Os3P3Te2Se (P2_1/c, monoclinic), element: Te by r2SCAN+rVV10, harmonic => 1D u_rms(Te) at 298 K (r2SCAN+rVV10) 0.054 Å
Ba4CrHfMo2O12 (R-3m) by r²SCAN => V/N 13.3 Å³/atom
PrSiS3 (P2_1/c, monoclinic) by r2SCAN+rVV10 => V/N 22.6 Å³/atom
Mg2WMoN4 (P-6m2, hexagonal) by r²SCAN => V/N 9.7 Å³/atom
Cs2HgSiSe4 (Fddd, orthorhombic) by r²SCAN => V/N 36.4 Å³/atom
Ba3Ga2Ge4 (P-62m) by linear response in r2SCAN => electron-phonon coupling parameter λ_el-ph 0.50
Be5PtTe6 (P4_2/mmc, tetragonal), temperature: 300 by r²SCAN => four-phonon scattering fraction for heat-carrying modes at 300 K from the Boltzmann transport equation with r2SCAN 7.1 %, phonon mean free path at 50% cumulative lattice thermal conductivity at 300 K (BTE, r2SCAN) 96.2 nm
ScTi3Mo2C6 (R-3m, rhombohedral) by r²SCAN => ρ 6.01 g/cc, energy above the convex hull of competing phases 11 meV/atom, cohesive energy per atom 6.95 eV atom⁻¹, density of states at the Fermi level 0.37 per eV per atom
(310)-oriented Nb5MoNiCuB6 surface (Cm, monoclinic), spin-unpolarized by r²SCAN => surface formation energy 3.10 J m⁻²
Ta3VB8 (P6/mmm, hexagonal) by r²SCAN => shear modulus G 217 GPa, Young's modulus E 521 GPa
(111)-oriented CdAs2 surface (Pna2_1, orthorhombic) by r²SCAN (remark: may be polar) => surface formation energy 0.53 J m⁻²
CdGaAsS (Pmn21) by HSE => theoretical smallest direct gap 1.49 eV